| Crystal | Symmetry | System | Theory | Result |
|---|---|---|---|---|
| Ni2In3 | P-3m1 | -1.6% [11-20] uniaxial strain | r2SCAN | average DOS within approximately ±0.2 eV of the Fermi level 0.308 states/eV per atom; elastic strain energy 1.699 meV atom⁻¹; stress along the uniaxial loading direction (positive for tension) -2.036 GPa |
| Sc2AlHg | Fm-3m | - | HSE06 | average DOS within approximately ±0.2 eV of the Fermi level 0.540 states/eV per atom; average electron speed at the Fermi level 4.310 10⁵ m/s; Voigt–Reuss–Hill shear modulus 35.58 GPa; modulus of elasticity (Hill average) 93.35 GPa; C11 97.93 GPa; C12 74.98 GPa |
| hcp metallic silver | - | [11-20]–[0001] shear strain: +1.5% | LDA | average DOS within approximately ±0.2 eV of the Fermi level 0.275 states/eV per atom; average electron speed at the Fermi level 13.45 10⁵ m/s; elastic strain energy 0.081 meV atom⁻¹; shearing stress (τ) 0.319 GPa |
| Ti3Cu2Zn | P4/mmm | on the lattice of Sc3Cu2Zn | LDA | average DOS within approximately ±0.2 eV of the Fermi level 1.405 states/eV per atom; near-EF spin polarization -17.25 %; maximum spin magnetic moment on a single atom 0.576 Bohr magnetons |
| ScAu2AgGa2 | P-3m1 | - | TM | average DOS within approximately ±0.2 eV of the Fermi level 0.484 states/eV per atom |
| Ca2PdZn2 | Immm | - | PBEsol+SOC | average DOS within approximately ±0.2 eV of the Fermi level 0.561 states/eV per atom |
| MgHgS2 | I41/amd | - | r2SCAN | average DOS within approximately ±0.2 eV of the Fermi level 0.138 states/eV per atom |
| molybdenum(VI) sulfide | Imma | +2% biaxial strain in (001), no Poisson relaxation | r2SCAN | average DOS within approximately ±0.2 eV of the Fermi level 0.652 states/eV per atom; elastic strain energy 11.85 meV atom⁻¹; average of the two in-plane principal stresses (tension taken as positive) 4.803 GPa |
| AuCu5 | P-62m | - | HISS+SOC | average DOS within approximately ±0.2 eV of the Fermi level 0.229 states/eV per atom |
| nickel monosilicide | Pmmn | fixed NiAl cell | r²SCAN+SOC | average DOS within approximately ±0.2 eV of the Fermi level 0.257 states/eV per atom; average electron speed at the Fermi level 4.459 10⁵ m/s |
| Rh5Ni | P4/mmm | - | AM05 | average DOS within approximately ±0.2 eV of the Fermi level 1.445 states/eV per atom |
| Cr3Rh | Pm-3m | - | HSE12 | average DOS within approximately ±0.2 eV of the Fermi level 0.679 states/eV per atom; average electron speed at the Fermi level 5.961 10⁵ m/s |